Crystal, Space group, Case, Functional, Remark, Result
Sn2CuAg5, Pm, "Sb_Sn (site 2 of 2), 1 in 8", r2SCAN, doubtful: it includes the strain energy of another functional's geometry, substitution energy 0.19 eV
NbTaLi2O6(11-20) slab, R-3, 10.3 Å film, AM05, -, computed smallest direct gap 3.062 eV